Formula & Space group & Case & Method & Remark & Theoretical energy gap [eV] \\
\hline
Zr3FeCu & C2/m, #12 & (100) facet, slab thickness = 15.7 Å & HSE03 & - & 0.00 \\
Mg2Cd4SeS4Te & Cm & - & DFT (r2SCAN) & - & 1.38 \\
CdSiSb2 & - & film, in (110) orientation,, thickness t ≈ 9 Å (ordered-cell indices), As substitution at the outermost Sb sites & hybrid DFT (HSE06) & - & 0.92 \\
TaWCN & P-6m2, #187 & (11-20) facet, slab thickness = 7.3 Å & hybrid DFT (HSE06) & - & 0.00 \\
MnNiSe2 & P-3m1, #164 & (10-10) facet, slab thickness = 9.4 Å & PBEsol+SOC & doubtful & 0.00 \\
Zn2Sn2As3Sb & P1, #1 & - & hybrid DFT (HSE06) & - & 0.50 \\
Ba3RhC3N3 & P63/m, #176 & (0001) facet, slab thickness = 5.7 Å & optPBE-vdW & - & 0.00 \\
CsCaBr3 & Cmcm, #63 & (100) facet, slab thickness = 6.4 Å & HSE12s & - & 4.19 \\
Ba5Ca & - & film, in (10-10) orientation,, ~13 Å thick ({11-20} of the parent hexagonal lattice), outermost Ba replaced by Mg & hybrid DFT (HSE06) & - & 0.00 \\
Hf4PdCu & P4/mmm, #123 & (110) facet, slab thickness = 4.5 Å & DFT (r2SCAN) & - & 0.00 \\
SrNi2Si2N & I4/mmm & (100) surface, 9.5 Å film & hybrid DFT (HSE06) & - & 0.00 \\
AuIn2Sn2Sb & R-3m, #166 & (11-20) facet, slab thickness = 10.7 Å & hybrid DFT (HSE06) & - & 0.00 \\